DFT results

DFT (PBE) predicts that the (11-20) surface of Cd5STe4 (space group R3m) (9.2 Å film) has a valence band maximum below the vacuum level of 5.43 eV.
r2SCAN meta-GGA predicts that the beta-NaS (11-20) surface (space group No. 194) (11.2 Å film) has a surface energy per unit area of 0.47 J/m2.
DFT (PBEsol) predicts that SnGeSi2O8 (space group No. 71) has a B0 of 248 GPa.
mBJ gives the neutral point defect Ge_Si in ordered Ge0.5Si0.5O2 (space group No. 65) (24-atom cell) a computed largest Eg near the Fermi energy of 4.640 eV and a computed HOMO-LUMO gap of 4.640 eV.
DFT (PBEsol) gives the (100) surface of ZrO2 (space group P42/nmc) (7.2 Å film) a valence band maximum below the vacuum level of 5.90 eV.
PET-OMat-S (machine-learned potential) predicts that LiAgBe2P2 (space group No. 99) has a mixing enthalpy with respect to P4/nmm LiBeP and P4/nmm AgBeP of -7.999 meV atom⁻¹.
DFT (PBE) predicts that the KYC4 (010) surface (space group No. 12) (9.7 Å film) has an average nearest-neighbor distance of 1.749 Å, a film thickness measured between the outermost atomic centers of 8.508 Å and a minimum nearest-neighbour distance of 1.261 Å.
DFT (PBEsol) predicts that the (001) surface of rutile TiO2 (space group P42/mnm) (7.4 Å film) has a surface energy per unit area of 1.78 J/m2. Experiment gives TiO2 (rutile, P42/mnm) a mean surface energy of 2.2 J/m² (calorimetry).
DFT (PBEsol) predicts that PdTeSe (space group No. 156) has a density of states within about 0.2 eV of the Fermi energy of 0.429 states/eV per atom and an avg. Fermi velocity vF of 6.360 10⁵ m/s.
HSE03 gives Ge3SSeTe (space group No. 156) a computed E_gap of 0.61 eV.
rev-vdW-DF2 gives WMoSe2Te2 (space group Cm) a volume per atom of 23.1 A^3/atom.
DFT (PBEsol) gives SnSiGe8C2 (space group No. 8) a D_calc of 5.358 g/cm3, an average nearest-neighbor distance of 2.202 Å, a unit cell dimension a of 19.84 Å, a lattice parameter b of 3.789 Å, a unit-cell parameter c of 6.567 Å and a β angle of the conventional unit cell of 109.3 °.